Relaxed structures from a DFT study of Ba on Zr's site in HfZrO4 (P21)

They can include metastable forms and reference structures, such as a clean host or a free molecule. Learned potentials proposed many of the starting structures, and made any amorphous part.

A periodic cell (BaHf32O128Zr31, charge -1, atomic moments summing to 0.9 μB), relaxed in r2SCAN:
192
Lattice="10.1016 -10.1551 -0.0009 -10.1016 -10.1551 0.0009 -10.097 0 -10.5312" pbc="T T T"
Hf -13.961 -15.25 -10.358
Hf -8.938 -15.204 -10.392
Hf -19.04 -10.2 -10.361
Hf -13.992 -10.149 -10.352
Hf -8.933 -10.137 -10.359
Hf -3.872 -10.135 -10.364
Hf -13.964 -5.059 -10.365
Hf -8.92 -5.065 -10.351
O -7.762 -16.837 -10.028
O -2.895 -6.929 -9.861
O -7.97 -1.989 -9.926
O -2.851 -11.951 -9.846
O -12.953 -11.948 -9.831
O -7.897 -11.931 -9.835
O -12.936 -6.866 -9.824
O -7.905 -6.889 -9.845
O -0.253 -8.968 -9.382
O -10.427 -16.379 -9.295
O -10.272 -13.889 -9.321
O -5.23 -13.908 -9.35
O -15.379 -8.86 -9.307
O -10.305 -8.866 -9.323
O -5.264 -8.877 -9.337
O -10.303 -3.821 -9.327
O -5.237 -3.814 -9.336
O -5.159 -16.428 -9.148
O -0.213 -11.465 -9.14
O -15.335 -11.437 -9.136
O -10.287 -11.384 -9.134
O -5.23 -11.401 -9.131
O -10.278 -6.341 -9.122
O -5.24 -6.343 -9.129
O -12.994 -14.537 -8.61
O -7.934 -14.521 -8.606
O -2.892 -14.496 -8.606
O -18.026 -9.905 -8.632
O -2.919 -9.478 -8.602
O -13.016 -9.445 -8.603
O -7.957 -9.448 -8.606
O -7.954 -4.414 -8.589
Zr -13.959 -12.705 -8.062
Zr -8.934 -12.658 -8.07
Zr -3.844 -12.638 -8.078
Zr -13.99 -7.605 -8.064
Zr -8.915 -7.598 -8.064
Zr -3.868 -7.62 -8.065
Zr -8.9 -2.518 -8.081
Ba -8.734 -17.745 -7.914
Zr -6.17 -15.076 -7.789
Zr -11.274 -15.239 -7.736
Zr -16.308 -10.207 -7.697
Zr -11.289 -10.123 -7.735
Zr -6.243 -10.142 -7.74
Zr -1.182 -10.142 -7.73
Zr -11.282 -5.064 -7.745
Zr -6.23 -5.072 -7.732
O -6.629 -17.021 -7.161
O -12.26 -11.966 -7.198
O -7.194 -12.006 -7.2
O -2.148 -11.983 -7.182
O -12.263 -6.917 -7.191
O -7.201 -6.918 -7.198
O -2.165 -6.93 -7.21
O -7.151 -1.93 -7.192
O -9.907 -13.929 -6.673
O -4.835 -13.924 -6.661
O -9.918 -8.869 -6.669
O -4.91 -8.875 -6.675
O -9.914 -3.814 -6.678
O -4.87 -3.813 -6.668
O -14.927 -8.897 -6.6
O 0.226 -11.461 -6.478
O -14.943 -11.441 -6.452
O -9.907 -11.401 -6.48
O -4.865 -11.408 -6.465
O 0.031 -9.002 -6.478
O -9.91 -6.34 -6.477
O -4.849 -6.343 -6.469
O -4.746 -16.504 -6.444
O -0.011 -6.216 -6.283
O -7.244 -14.497 -5.984
O -2.186 -14.492 -5.958
O -12.28 -9.422 -5.954
O -7.263 -9.422 -5.964
O -2.31 -9.397 -5.982
O 2.815 -9.363 -5.996
O -2.233 -4.283 -5.983
O -7.236 -4.371 -5.945
Hf -11.276 -12.685 -5.451
Hf -6.233 -12.687 -5.433
Hf -1.162 -12.688 -5.442
Hf -11.269 -7.606 -5.439
Hf -6.228 -7.607 -5.441
Hf -1.214 -7.633 -5.396
Hf -6.227 -2.557 -5.424
Hf -6.162 -17.813 -5.311
Hf -8.943 -15.192 -5.074
Hf -3.841 -15.196 -5.057
Hf -13.954 -10.166 -5.09
Hf -3.911 -10.153 -5.091
Hf -8.938 -10.146 -5.097
Hf 1.133 -10.141 -5.084
Hf -8.934 -5.076 -5.11
Hf -3.878 -5.063 -5.104
O 2.188 -6.882 -4.657
O -2.847 -17.019 -4.555
O -7.918 -11.967 -4.581
O -2.86 -11.964 -4.57
O 2.201 -11.952 -4.571
O -7.925 -6.886 -4.597
O -2.864 -6.852 -4.551
O -2.841 -1.798 -4.561
O -5.247 -13.959 -4.064
O -0.195 -13.949 -4.069
O -10.294 -8.869 -4.069
O -5.264 -8.873 -4.058
O -5.241 -3.807 -4.059
O -0.21 -3.79 -4.06
O -0.226 -8.868 -3.983
O 4.887 -8.915 -4.014
O -0.191 -16.49 -3.885
O -10.287 -11.411 -3.869
O -5.256 -11.423 -3.856
O -0.189 -11.41 -3.867
O 4.873 -11.427 -3.858
O -5.239 -6.333 -3.886
O -5.215 -16.511 -3.845
O -0.15 -6.337 -3.783
O 2.152 -14.521 -3.355
O 2.173 -9.424 -3.368
O -2.875 -19.59 -3.349
O -7.941 -14.519 -3.334
O -2.889 -14.516 -3.332
O -7.956 -9.471 -3.342
O -2.907 -9.444 -3.338
O -2.892 -4.372 -3.339
Zr -3.83 -17.765 -2.759
Zr -8.926 -12.672 -2.798
Zr -3.874 -12.664 -2.792
Zr 1.184 -12.678 -2.808
Zr -8.909 -7.603 -2.806
Zr -3.879 -7.595 -2.804
Zr 1.176 -7.607 -2.778
Zr -3.857 -2.529 -2.795
Zr -6.228 -15.22 -2.463
Zr -1.163 -15.218 -2.466
Zr -11.279 -10.134 -2.458
Zr -6.247 -10.135 -2.452
Zr 3.869 -10.14 -2.459
Zr -6.235 -5.06 -2.48
Zr -1.18 -5.067 -2.458
Zr -1.197 -10.13 -2.448
O -7.144 -6.942 -2.024
O 2.907 -6.916 -1.954
O -2.14 -17.041 -1.915
O -7.204 -11.991 -1.936
O -2.164 -11.978 -1.925
O 2.885 -11.953 -1.937
O -2.159 -6.915 -1.92
O -2.155 -1.834 -1.922
O -4.861 -13.958 -1.408
O 0.167 -13.941 -1.413
O -9.925 -8.87 -1.413
O -4.853 -8.886 -1.4
O 0.188 -8.874 -1.381
O 5.23 -8.873 -1.395
O -4.861 -3.793 -1.404
O 0.198 -3.804 -1.401
O 0.243 -16.486 -1.269
O -4.853 -16.493 -1.203
O -9.915 -11.425 -1.219
O -4.859 -11.416 -1.199
O 0.193 -11.41 -1.203
O 5.245 -11.407 -1.205
O -4.831 -6.321 -1.224
O 0.196 -6.338 -1.171
O 2.832 -14.411 -0.755
O -2.198 -14.485 -0.697
O -7.267 -9.393 -0.696
O -2.205 -9.417 -0.685
O 2.844 -9.404 -0.706
O 7.875 -9.407 -0.73
O 2.88 -4.389 -0.701
O -2.182 -4.34 -0.694
Hf -1.139 -17.752 -0.15
Hf -6.224 -12.72 -0.177
Hf -1.178 -12.679 -0.167
Hf 3.865 -12.665 -0.195
Hf -6.196 -7.587 -0.209
Hf -1.175 -7.602 -0.159
Hf 3.879 -7.605 -0.17
Hf -1.165 -2.539 -0.164

A periodic cell (BaHf32O128Zr31, charge +1, atomic moments summing to 0.9 μB), relaxed in r2SCAN with forces of up to 0.11 eV/Å left:
192
Lattice="10.1016 -10.1551 -0.0009 -10.1016 -10.1551 0.0009 -10.097 0 -10.5312" pbc="T T T"
Hf -13.97 -15.257 -10.354
Hf -8.993 -15.163 -10.432
Hf -13.961 -10.212 -10.36
Hf -19.013 -10.186 -10.345
Hf -8.934 -10.145 -10.349
Hf -3.858 -10.134 -10.34
Hf -13.973 -5.073 -10.347
Hf -8.926 -5.065 -10.34
O -7.829 -16.945 -10.237
O -7.956 -1.978 -9.895
O -12.945 -11.975 -9.821
O -7.901 -11.953 -9.822
O -2.845 -11.954 -9.826
O -12.991 -6.897 -9.818
O -7.917 -6.894 -9.836
O -2.879 -6.92 -9.841
O -10.361 -16.393 -9.271
O -10.275 -13.887 -9.328
O -5.238 -13.916 -9.336
O -15.338 -8.918 -9.307
O -10.308 -8.875 -9.319
O -5.268 -8.883 -9.321
O -0.194 -8.934 -9.344
O -10.319 -3.821 -9.307
O -5.244 -3.835 -9.327
O -5.316 -16.507 -9.126
O -15.314 -11.474 -9.129
O -10.276 -11.394 -9.127
O -5.224 -11.408 -9.124
O -0.192 -11.447 -9.127
O -10.312 -6.35 -9.116
O -5.248 -6.356 -9.12
O -17.954 -9.828 -8.662
O -12.997 -14.554 -8.603
O -7.956 -14.625 -8.622
O -2.924 -14.527 -8.586
O -13.005 -9.486 -8.591
O -2.905 -9.463 -8.59
O -7.953 -9.449 -8.611
O -7.968 -4.425 -8.577
Zr -8.933 -12.669 -8.054
Zr -3.823 -12.627 -8.057
Zr -13.968 -7.689 -8.081
Zr -8.922 -7.601 -8.063
Zr -3.875 -7.617 -8.055
Zr -8.903 -2.532 -8.07
Zr -13.95 -12.74 -8.042
Ba -8.539 -17.662 -7.886
Zr -6.168 -14.99 -7.782
Zr -11.269 -15.26 -7.743
Zr -16.271 -10.255 -7.705
Zr -11.261 -10.141 -7.724
Zr -6.233 -10.14 -7.736
Zr -1.147 -10.103 -7.737
Zr -11.296 -5.063 -7.724
Zr -6.241 -5.082 -7.72
O -12.258 -11.965 -7.188
O -7.178 -12.023 -7.216
O -2.139 -11.974 -7.178
O -12.32 -6.899 -7.165
O -7.224 -6.919 -7.167
O -2.17 -6.927 -7.191
O -7.16 -1.93 -7.175
O -6.228 -16.831 -6.654
O -9.935 -13.924 -6.679
O -9.917 -8.867 -6.66
O -4.896 -8.875 -6.662
O -9.931 -3.811 -6.661
O -4.884 -3.828 -6.653
O -4.793 -16.485 -6.614
O -4.839 -13.907 -6.629
O -9.889 -11.404 -6.481
O -4.861 -11.4 -6.463
O 0.216 -11.44 -6.473
O -14.977 -8.899 -6.539
O 0.094 -8.933 -6.516
O -9.928 -6.343 -6.467
O -14.93 -11.466 -6.432
O -4.866 -6.35 -6.45
O 0.022 -6.215 -6.313
O 2.75 -9.415 -6.081
O -7.295 -14.433 -6.016
O -12.277 -9.417 -5.96
O -7.258 -9.429 -5.964
O -2.256 -9.406 -5.964
O -2.245 -4.286 -5.974
O -2.214 -14.495 -5.945
O -7.257 -4.361 -5.934
Hf -11.277 -12.683 -5.45
Hf -6.232 -12.668 -5.419
Hf -1.181 -12.693 -5.44
Hf -11.287 -7.607 -5.435
Hf -6.23 -7.621 -5.427
Hf -1.196 -7.615 -5.408
Hf -6.23 -2.563 -5.406
Hf -8.97 -15.15 -5.075
Hf -13.92 -10.186 -5.083
Hf -3.889 -10.151 -5.093
Hf 1.085 -10.156 -5.095
Hf -8.932 -10.144 -5.085
Hf -8.942 -5.077 -5.097
Hf -3.88 -5.073 -5.1
Hf -6.422 -18.131 -4.999
Hf -3.856 -15.217 -5.013
O 2.086 -6.827 -4.651
O -2.864 -17.014 -4.551
O -2.859 -11.966 -4.558
O -7.914 -11.946 -4.566
O -2.881 -6.867 -4.557
O 2.21 -11.903 -4.542
O -7.912 -6.88 -4.53
O -2.833 -1.809 -4.546
O -5.269 -13.979 -4.057
O -0.2 -13.946 -4.058
O -10.292 -8.859 -4.059
O -5.257 -8.885 -4.06
O -0.181 -8.87 -3.975
O -5.248 -3.823 -4.045
O -0.229 -3.771 -4.045
O -5.245 -16.564 -3.868
O -0.219 -16.49 -3.889
O -10.28 -11.4 -3.864
O -5.245 -11.434 -3.858
O -0.186 -11.404 -3.862
O 4.977 -8.993 -3.912
O 4.877 -11.458 -3.844
O -5.281 -6.356 -3.843
O -0.214 -6.318 -3.786
O 2.387 -9.202 -3.548
O -2.824 -19.585 -3.345
O -7.956 -14.519 -3.333
O -2.919 -14.53 -3.331
O 2.154 -14.509 -3.344
O -7.949 -9.438 -3.342
O -2.891 -9.44 -3.337
O -2.912 -4.389 -3.323
Zr -8.931 -12.672 -2.782
Zr -3.887 -12.671 -2.783
Zr 1.181 -12.682 -2.809
Zr -8.986 -7.614 -2.821
Zr -3.863 -7.598 -2.819
Zr 1.127 -7.552 -2.763
Zr -3.845 -2.539 -2.785
Zr -3.817 -17.77 -2.745
Zr -6.239 -15.235 -2.469
Zr -1.186 -15.219 -2.462
Zr -6.256 -10.157 -2.462
Zr -6.221 -5.02 -2.465
Zr 3.911 -10.169 -2.407
Zr -11.27 -10.147 -2.436
Zr -1.199 -10.132 -2.44
Zr -1.202 -5.052 -2.437
O 2.89 -6.913 -1.95
O -2.14 -17.045 -1.901
O -7.201 -12.005 -1.935
O -2.17 -11.976 -1.92
O 2.877 -11.943 -1.92
O -7.218 -6.91 -1.899
O -2.162 -6.922 -1.899
O -2.146 -1.845 -1.908
O -4.87 -13.975 -1.407
O 0.162 -13.94 -1.409
O -9.913 -8.87 -1.393
O -4.832 -8.898 -1.407
O 0.2 -8.875 -1.384
O 5.246 -8.881 -1.354
O -4.87 -3.792 -1.384
O 0.179 -3.803 -1.382
O 0.206 -16.47 -1.277
O -4.863 -16.507 -1.199
O -9.9 -11.427 -1.203
O -4.857 -11.433 -1.201
O 0.199 -11.413 -1.203
O 5.256 -11.412 -1.193
O -4.832 -6.33 -1.221
O 0.183 -6.334 -1.165
O -2.203 -14.484 -0.697
O 2.828 -14.414 -0.735
O -7.223 -9.43 -0.708
O -2.19 -9.433 -0.669
O 2.833 -9.415 -0.731
O 7.898 -9.417 -0.699
O 2.865 -4.394 -0.699
O -2.214 -4.343 -0.667
Hf -6.228 -12.738 -0.173
Hf -1.179 -12.676 -0.17
Hf 3.866 -12.66 -0.183
Hf -6.084 -7.664 -0.211
Hf -1.183 -7.607 -0.151
Hf 3.872 -7.609 -0.161
Hf -1.127 -17.76 -0.116
Hf -1.157 -2.529 -0.145

A periodic cell (BaHf32O128Zr31, charge +3, atomic moments summing to 0.9 μB), relaxed in r2SCAN:
192
Lattice="10.1016 -10.1551 -0.0009 -10.1016 -10.1551 0.0009 -10.097 0 -10.5312" pbc="T T T"
Hf -13.949 -15.278 -10.364
Hf -8.996 -15.158 -10.443
Hf -8.938 -10.137 -10.36
Hf -3.867 -10.125 -10.351
Hf -13.987 -5.064 -10.357
Hf -8.932 -5.056 -10.351
Hf -13.951 -10.196 -10.348
O -7.838 -16.932 -10.234
O -12.939 -11.966 -9.836
O -2.867 -11.953 -9.83
O -7.903 -11.944 -9.825
O -13.008 -6.911 -9.826
O -2.894 -6.927 -9.848
O -7.904 -6.839 -9.827
O -7.816 -1.565 -9.732
O -0.141 -8.909 -9.368
O -10.371 -16.396 -9.287
O -10.276 -13.884 -9.336
O -5.247 -13.906 -9.336
O -10.319 -8.865 -9.332
O -5.272 -8.875 -9.324
O -10.291 -3.794 -9.304
O -5.206 -3.845 -9.349
O -0.202 -11.441 -9.181
O -15.444 -8.927 -9.242
O -5.313 -16.494 -9.145
O -15.283 -11.496 -9.125
O -10.278 -11.385 -9.137
O -5.231 -11.398 -9.128
O -5.249 -6.35 -9.121
O -10.315 -6.332 -9.127
O -17.972 -10.53 -8.834
O -12.974 -14.572 -8.619
O -7.97 -14.636 -8.623
O -2.926 -14.522 -8.6
O -13.047 -9.482 -8.585
O -7.951 -9.426 -8.63
O -2.9 -9.449 -8.603
O -7.924 -4.286 -8.635
Zr -8.937 -12.662 -8.065
Zr -3.843 -12.623 -8.061
Zr -13.98 -7.666 -8.095
Zr -8.93 -7.596 -8.068
Zr -13.897 -12.787 -8.048
Zr -3.889 -7.609 -8.047
Zr -8.953 -2.511 -7.995
Ba -8.545 -17.703 -7.925
Zr -6.179 -14.987 -7.787
Zr -1.182 -10.121 -7.751
Zr -11.245 -15.264 -7.749
Zr -11.265 -10.134 -7.735
Zr -6.245 -10.135 -7.742
Zr -11.312 -5.061 -7.734
Zr -6.25 -5.066 -7.732
Zr -16.127 -10.327 -7.615
O -12.244 -11.966 -7.198
O -7.187 -12.015 -7.214
O -2.134 -11.979 -7.193
O -12.341 -6.886 -7.171
O -7.243 -6.888 -7.171
O -2.169 -6.919 -7.197
O -7.122 -1.98 -7.141
O -6.256 -16.858 -6.696
O -9.928 -13.926 -6.68
O -9.928 -8.861 -6.677
O -4.905 -8.871 -6.662
O -9.933 -3.804 -6.664
O -4.883 -3.834 -6.662
O -4.826 -16.491 -6.625
O -4.838 -13.909 -6.633
O 0.08 -8.95 -6.556
O -9.887 -11.397 -6.489
O -4.865 -11.396 -6.462
O 0.209 -11.447 -6.479
O -14.964 -8.912 -6.499
O -4.869 -6.35 -6.458
O -9.942 -6.334 -6.476
O -14.896 -11.475 -6.432
O 0.062 -6.241 -6.355
O 2.711 -9.404 -6.249
O -7.289 -14.434 -6.019
O -12.277 -9.418 -5.966
O -7.273 -9.41 -5.972
O -2.264 -9.412 -5.973
O -2.243 -4.281 -5.989
O -2.217 -14.49 -5.95
O -7.264 -4.38 -5.938
Hf -11.27 -12.684 -5.456
Hf -6.235 -12.666 -5.425
Hf -1.202 -12.694 -5.433
Hf -11.298 -7.599 -5.447
Hf -6.234 -7.609 -5.433
Hf -1.2 -7.619 -5.433
Hf -6.245 -2.6 -5.384
Hf -8.969 -15.155 -5.095
Hf -13.902 -10.173 -5.057
Hf 1.077 -10.152 -5.108
Hf -8.937 -10.139 -5.095
Hf -3.91 -10.136 -5.095
Hf -8.953 -5.078 -5.098
Hf -3.871 -5.085 -5.109
Hf -6.434 -18.143 -5.024
Hf -3.87 -15.212 -5.028
O 2.089 -6.829 -4.663
O -2.884 -17.009 -4.559
O -2.877 -11.959 -4.573
O 2.206 -11.886 -4.553
O -2.881 -6.88 -4.564
O -7.9 -11.935 -4.543
O -7.922 -6.872 -4.529
O -2.816 -1.788 -4.539
O -5.274 -13.972 -4.057
O -0.207 -13.941 -4.064
O -10.299 -8.856 -4.084
O -5.276 -8.88 -4.051
O -0.221 -3.772 -4.053
O -0.18 -8.869 -4
O -5.236 -3.838 -4.046
O -5.282 -16.559 -3.89
O -0.235 -16.483 -3.9
O 4.876 -11.46 -3.856
O -10.278 -11.406 -3.874
O -0.193 -11.393 -3.882
O 4.964 -8.982 -3.912
O -5.265 -11.424 -3.841
O -5.283 -6.357 -3.849
O -0.216 -6.317 -3.812
O 2.401 -9.2 -3.633
O 2.16 -14.488 -3.36
O -2.843 -19.552 -3.349
O -7.956 -14.509 -3.345
O -2.929 -14.523 -3.345
O -7.963 -9.434 -3.328
O -2.907 -9.444 -3.337
O -2.905 -4.388 -3.335
Zr -3.85 -17.737 -2.756
Zr -8.927 -12.682 -2.802
Zr -3.869 -12.658 -2.812
Zr 1.177 -12.672 -2.816
Zr -8.993 -7.592 -2.849
Zr -3.868 -7.599 -2.823
Zr 1.121 -7.546 -2.783
Zr -3.856 -2.548 -2.795
Zr -6.256 -15.225 -2.479
Zr -1.194 -15.204 -2.469
Zr -11.321 -10.164 -2.492
Zr -1.206 -10.127 -2.453
Zr -6.224 -5.017 -2.469
Zr 3.914 -10.166 -2.412
Zr -6.275 -10.144 -2.449
Zr -1.199 -5.054 -2.45
O -2.171 -17.022 -1.898
O -2.16 -11.978 -1.94
O 2.869 -11.929 -1.927
O -7.227 -6.895 -1.898
O -2.164 -6.921 -1.91
O 2.868 -6.879 -1.947
O -2.164 -1.846 -1.914
O -7.249 -11.958 -1.827
O -9.976 -8.856 -1.453
O -4.871 -13.951 -1.409
O 0.162 -13.933 -1.418
O -4.862 -8.899 -1.378
O 0.193 -8.869 -1.402
O 5.245 -8.865 -1.357
O -4.872 -3.788 -1.385
O 0.172 -3.795 -1.385
O 0.193 -16.469 -1.291
O -4.887 -16.484 -1.211
O -9.928 -11.438 -1.233
O -4.835 -11.426 -1.206
O 0.197 -11.402 -1.215
O 5.246 -11.4 -1.204
O -4.832 -6.325 -1.234
O 0.185 -6.329 -1.181
O 2.818 -9.387 -0.765
O -2.203 -14.477 -0.708
O 2.824 -14.407 -0.742
O -7.297 -9.367 -0.673
O -2.197 -9.431 -0.673
O 7.91 -9.431 -0.698
O -2.212 -4.354 -0.668
O 2.833 -4.275 -0.701
Hf -6.093 -12.743 -0.205
Hf -1.171 -12.667 -0.181
Hf 3.858 -12.652 -0.188
Hf -6.093 -7.639 -0.208
Hf -1.187 -7.599 -0.168
Hf 3.864 -7.602 -0.161
Hf -1.163 -17.733 -0.141
Hf -1.198 -2.544 -0.148
Hf -9.08 -10.096 -0.012

A periodic cell (BaHf16O64Zr15, charge +4), relaxed in HSE06 with forces of up to 0.13 eV/Å left:
96
Lattice="-0.0046 0 10.5321 10.0993 0 5.2652 -0.0023 10.1551 5.266" pbc="T T T"
Ba 1.541 2.708 2.676
O 0.11 6.386 3.816
O 5.283 1.279 3.941
O 0.096 1.268 4.037
O 0.022 3.977 4.238
O 2.743 0.82 4.34
O 8.002 0.749 4.573
Hf 1.107 0.033 5.415
Hf 3.68 2.248 5.504
Hf 1.126 5.211 5.47
O 7.237 3.31 5.983
O 2.105 3.396 5.964
O 2.065 8.179 5.983
O 5.035 1.207 6.517
O 9.87 1.27 6.518
O 4.801 6.316 6.491
O 4.812 3.742 6.677
O 2.475 1.036 6.958
O 7.248 0.723 7.198
O 7.176 5.777 7.203
O 2.122 5.772 7.253
Zr 6.322 2.563 7.711
Zr 1.16 7.644 7.741
Zr 1.128 2.646 7.753
Zr 6.247 7.591 7.772
Zr 8.95 0.109 8.095
Zr 8.913 5.035 8.066
Zr 3.836 5.082 8.074
Zr 4.058 10.137 8.136
O 7.987 3.231 8.596
O 2.847 8.432 8.627
O 7.875 8.408 8.612
O 2.837 3.244 8.862
O 0.257 1.294 9.137
O 5.138 1.291 9.135
O 0.082 6.4 9.119
O 5.144 6.369 9.123
O 5.352 3.871 9.236
O 0.211 3.853 9.315
O 0.196 8.913 9.312
O 5.249 8.891 9.329
O 7.825 0.787 9.836
O 2.787 5.855 9.83
O 7.822 5.879 9.78
Hf 4.15 2.607 10.319
Hf 3.814 7.634 10.328
Hf 8.874 7.603 10.34
Hf 8.908 2.567 10.421
Hf 0.981 5.285 10.6
Hf 6.207 5.152 10.688
Hf 6.362 10.136 10.67
O 2.401 1.564 10.99
O 7.136 3.312 11.241
O 7.232 8.327 11.247
O 2.201 8.418 11.345
O 4.833 6.411 11.743
O 4.92 1.268 11.756
O 9.97 1.314 11.842
O 9.831 6.38 11.759
O 4.635 3.853 11.87
O 4.889 8.858 11.906
O 9.873 8.914 11.944
O 9.841 3.831 12.014
O 2.445 0.589 12.052
O 2.094 5.728 12.4
O 7.236 0.737 12.462
O 7.148 5.799 12.468
Zr 0.996 7.628 12.949
Zr 6.275 2.51 12.971
Zr 6.273 7.65 13.022
Zr 4.047 10.146 13.168
Zr 8.919 0.065 13.34
Zr 8.837 5.094 13.324
Zr 3.882 5.351 13.267
O 7.891 3.276 13.92
O 7.908 8.418 13.879
O 2.769 8.522 13.963
O 3.871 3.526 14.375
O 5.27 3.855 14.395
O 5.19 6.433 14.428
O 0.125 8.874 14.52
O 5.221 8.915 14.551
O 2.681 9.77 14.682
O 2.756 5.961 14.976
O 7.838 5.866 15.09
Hf 8.841 7.696 15.584
Hf 8.982 2.584 15.691
Hf 3.862 7.639 15.726
Hf 6.228 5.101 16.04
Hf 0.959 10.084 15.959
Hf 6.238 10.113 15.965
O 7.182 8.338 16.52
O 9.834 6.481 17.001
O 9.917 3.964 17.059
O 4.852 8.855 17.232
O 9.87 8.96 17.17

A periodic cell (BaHf16O64Zr15, charge +3, net moment 1 μB), relaxed in HSE06 with forces of up to 0.13 eV/Å left:
96
Lattice="-0.0046 0 10.5321 10.0993 0 5.2652 -0.0023 10.1551 5.266" pbc="T T T"
Ba 1.548 2.605 2.593
O 3.807 3.481 3.855
O 0.171 6.392 3.85
O 0.081 1.214 3.969
O 5.233 1.266 4.037
O 0.086 3.921 4.154
O 2.711 0.775 4.287
O 7.956 0.702 4.558
Hf 1.084 0.011 5.421
Hf 1.132 5.172 5.441
Hf 6.306 0.001 5.479
Hf 3.669 2.18 5.53
O 7.166 3.237 5.976
O 2.085 3.361 5.955
O 2.284 8.628 6.081
O 9.966 1.264 6.42
O 4.877 6.293 6.473
O 4.955 1.164 6.647
O 4.785 3.728 6.695
O 2.389 0.98 6.921
O 2.253 9.816 6.913
O 2.193 5.922 7.147
O 7.296 0.752 7.187
O 7.22 5.751 7.189
Zr 1.042 2.621 7.691
Zr 6.258 2.542 7.767
Zr 6.277 7.555 7.753
Zr 1.141 7.666 7.793
Zr 8.957 0.033 8.044
Zr 3.849 5.147 8.064
Zr 8.972 5.051 8.061
Zr 4.065 10.019 8.181
O 7.931 3.265 8.608
O 7.927 8.337 8.592
O 2.801 3.309 8.656
O 2.945 8.246 8.654
O 0.131 1.309 9.042
O 5.219 6.335 9.127
O 0.144 6.366 9.105
O 5.233 1.248 9.18
O 0.109 3.839 9.242
O 5.245 3.812 9.28
O 0.218 8.869 9.305
O 5.292 8.864 9.347
O 7.853 0.725 9.839
O 2.785 0.768 9.753
O 2.823 5.844 9.81
O 7.874 5.837 9.812
Hf 3.989 2.511 10.31
Hf 8.889 2.548 10.345
Hf 3.848 7.601 10.38
Hf 8.907 7.611 10.351
Hf 1.004 0.072 10.502
Hf 1.07 5.136 10.616
Hf 6.225 5.071 10.675
O 2.184 3.313 10.773
O 7.142 3.227 11.24
O 7.243 8.342 11.242
O 2.207 8.415 11.293
O 4.869 6.358 11.738
O 4.716 1.234 11.836
O 9.894 1.3 11.785
O 9.897 6.391 11.762
O 4.739 3.804 11.925
O 9.81 3.841 11.948
O 9.909 8.884 11.876
O 4.872 8.861 11.966
O 2.136 5.699 12.435
O 7.171 5.796 12.443
O 7.122 0.704 12.489
Zr 6.187 2.517 12.979
Zr 1.15 7.624 12.977
Zr 6.283 7.654 12.981
Zr 8.845 0.008 13.298
Zr 8.845 5.1 13.326
Zr 3.912 5.309 13.256
Zr 3.869 10.108 13.389
O 7.793 3.306 13.924
O 2.845 8.351 13.935
O 7.951 8.357 13.863
O 5.195 3.832 14.442
O 5.25 6.401 14.413
O 0.164 8.895 14.513
O 5.24 8.894 14.593
O 2.8 5.943 15.041
O 7.876 5.833 15.107
Hf 3.978 7.584 15.619
Hf 8.894 7.636 15.623
Hf 8.912 2.577 15.663
Hf 6.265 5.041 16.042
Hf 6.228 10.134 15.983
O 7.236 8.348 16.513
O 9.919 6.433 17.006
O 9.801 3.921 17.055
O 4.898 8.81 17.225
O 9.91 8.937 17.182

A periodic cell (BaHf16O64Zr15, charge +2), relaxed in HSE06 with forces of up to 0.18 eV/Å left:
96
Lattice="-0.0046 0 10.5321 10.0993 0 5.2652 -0.0023 10.1551 5.266" pbc="T T T"
Ba 1.543 2.597 2.687
O 3.847 3.486 3.85
O 0.177 6.394 3.853
O 0.053 1.181 3.992
O 5.233 1.27 4.04
O 0.04 3.933 4.171
O 2.719 0.757 4.291
O 7.956 0.694 4.562
Hf 1.079 0.003 5.429
Hf 1.127 5.167 5.437
Hf 6.298 0.004 5.478
Hf 3.673 2.184 5.524
O 2.057 3.326 5.852
O 7.178 3.225 5.983
O 2.279 8.631 6.082
O 9.952 1.257 6.436
O 4.881 6.298 6.458
O 4.951 1.169 6.65
O 4.828 3.743 6.644
O 2.385 0.951 6.908
O 2.256 9.819 6.902
O 2.19 5.912 7.132
O 7.282 0.736 7.195
O 7.218 5.757 7.185
Zr 1.111 2.622 7.71
Zr 6.272 7.56 7.741
Zr 6.244 2.538 7.785
Zr 1.131 7.644 7.801
Zr 3.844 5.108 8.039
Zr 8.943 0.019 8.054
Zr 8.961 5.053 8.061
Zr 4.062 10.033 8.17
O 2.879 3.292 8.464
O 7.91 3.263 8.62
O 2.939 8.242 8.642
O 7.922 8.337 8.586
O 0.13 1.31 9.043
O 0.149 6.345 9.102
O 5.224 6.337 9.114
O 5.205 1.25 9.184
O 0.152 3.815 9.27
O 5.233 3.819 9.283
O 0.214 8.849 9.312
O 5.286 8.87 9.338
O 2.74 0.811 9.736
O 7.822 0.736 9.837
O 2.837 5.826 9.8
O 7.873 5.848 9.809
Hf 3.858 2.577 10.285
Hf 8.903 7.611 10.348
Hf 8.891 2.539 10.364
Hf 3.843 7.595 10.362
Hf 0.987 0.077 10.514
Hf 6.196 0.003 10.711
Hf 1.126 5.069 10.661
Hf 6.221 5.071 10.669
O 2.231 3.375 11.018
O 7.176 3.245 11.25
O 7.241 8.348 11.236
O 2.205 8.41 11.284
O 4.881 6.371 11.726
O 4.692 1.264 11.833
O 9.891 1.29 11.793
O 9.893 6.388 11.756
O 4.802 3.84 11.923
O 9.904 8.877 11.884
O 9.85 3.839 11.973
O 4.868 8.869 11.964
O 2.16 5.778 12.449
O 7.189 5.805 12.443
O 7.111 0.708 12.483
Zr 6.184 2.53 12.959
Zr 1.152 7.629 12.975
Zr 6.284 7.654 12.974
Zr 3.923 5.304 13.233
Zr 8.843 0.018 13.296
Zr 8.86 5.085 13.333
Zr 3.871 10.123 13.392
O 7.812 3.295 13.924
O 7.95 8.346 13.863
O 2.836 8.376 13.947
O 5.229 3.833 14.432
O 5.243 6.402 14.394
O 0.151 8.9 14.52
O 5.234 8.895 14.59
O 2.803 5.938 15.039
O 7.881 5.819 15.107
Hf 3.97 7.578 15.61
Hf 8.897 7.609 15.63
Hf 8.921 2.577 15.671
Hf 6.265 5.027 16.043
O 7.232 8.35 16.5
O 9.929 6.418 17.016
O 9.774 3.915 17.077
O 4.889 8.819 17.216
O 9.905 8.93 17.185
